amorphous AlN, reaction Al-N + CH3OH → Al-OCH3 + H-N of one molecule with one Al-N bond, at one 1.9 Å bond picked for a low transition state, with the attacked Al bonded to 4 N, and the leaving N to 5 Al at angles of 85°, 96°, 104° and 133° to the bond, with the molecule beside it, before it reacts by r2SCAN+rVV10 (remark: a learned potential made the glass; other bonds change too) → distance between the attacked Al and the leaving N 2.02 Å, distance from the molecule-derived O to the attacked Al site 2.46 Å, separation between the incoming molecule's O and the transferred H 1.08 Å, interatomic distance between the departing N and the migrating H 1.43 Å